Computed values

| crystal | symmetry | method | result |
|---|---|---|---|
| cubic titanium cobalt rhodium germanide (TiCoRhGe) | F-43m, No. 216 | r2SCAN meta-GGA | Curie temperature T<sub>C</sub> 220 K; molecular-field ordering temperature 248 K; Weiss constant θ 248 K; bandwidth of spin-wave excitations 73 meV; quadratic spin-wave dispersion coefficient 313 meV Å²; exchange stiffness constant A<sub>ex</sub> 4.7 pJ/m |
| orthorhombic scandium iron carbide (Sc<sub>2</sub>Fe<sub>5</sub>C<sub>4</sub>) | Fmmm, No. 69 | r2SCAN meta-GGA | Curie temperature T<sub>C</sub> 306 K |
| triclinic VOF<sub>2</sub> | P1, No. 1 | r2SCAN+U | Curie temperature T<sub>C</sub> 17 K |
| Ba2MgFeO6 | Fm-3m | r2SCAN meta-GGA | Curie temperature T<sub>C</sub> 159 K; molecular-field ordering temperature 178 K; Weiss constant θ 178 K; bandwidth of spin-wave excitations 26 meV; quadratic spin-wave dispersion coefficient 221 meV Å²; exchange stiffness constant A<sub>ex</sub> 2.8 pJ/m |
| tetragonal Sr<sub>4</sub>LaZn<sub>5</sub> intermetallic | P4/mmm, No. 123 | r2SCAN meta-GGA | Curie temperature T<sub>C</sub> 37 K; molecular-field ordering temperature 81 K; Weiss constant θ 81 K |
| orthorhombic La<sub>12</sub>Co<sub>5</sub>Bi intermetallic | Immm, No. 71 | r2SCAN meta-GGA | Curie temperature T<sub>C</sub> 122 K; bandwidth of spin-wave excitations 386 meV |
| monoclinic cesium thallium niobium chloride (CsTlNbCl<sub>6</sub>) | C2/c, No. 15 | r2SCAN+rVV10 | Curie temperature T<sub>C</sub> 3.6 K; molecular-field ordering temperature 5.7 K; bandwidth of spin-wave excitations 5.2 meV; quadratic spin-wave dispersion coefficient 15 meV Å²; exchange stiffness constant A<sub>ex</sub> 0.02 pJ/m |
| monoclinic sodium manganese bromide (NaMn<sub>3</sub>Br<sub>8</sub>) | C2/m, No. 12 | r2SCAN meta-GGA | Curie temperature T<sub>C</sub> 64 K; Weiss constant θ 73 K; quadratic spin-wave dispersion coefficient 56 meV Å²; exchange stiffness constant A<sub>ex</sub> 0.97 pJ/m |
| trigonal potassium silver cadmium fluoride (K<sub>3</sub>AgCd<sub>2</sub>F<sub>9</sub>) | P-3m1, No. 164 | r2SCAN meta-GGA | Curie temperature T<sub>C</sub> 116 K |
| orthorhombic VFeCu intermetallic | Cmcm, No. 63 | r2SCAN meta-GGA | Curie temperature T<sub>C</sub> 1230 K; molecular-field ordering temperature 1730 K; Weiss constant θ -2280 K; bandwidth of spin-wave excitations 598 meV; quadratic spin-wave dispersion coefficient 4800 meV Å²; exchange stiffness constant A<sub>ex</sub> 23 pJ/m |
| rhombohedral europium tin iodide (EuSn<sub>2</sub>I<sub>6</sub>) | R-3m, No. 166 | r2SCAN+U | Curie temperature T<sub>C</sub> 4.0 K; molecular-field ordering temperature 8.4 K; Weiss constant θ 8.4 K; bandwidth of spin-wave excitations 0.93 meV |
| orthorhombic lanthanum nickel antimonide (La<sub>2</sub>Ni<sub>9</sub>Sb) | Cmmm, No. 65 | r2SCAN meta-GGA | Curie temperature T<sub>C</sub> 44 K; molecular-field ordering temperature 60 K; Weiss constant θ 60 K; bandwidth of spin-wave excitations 34 meV |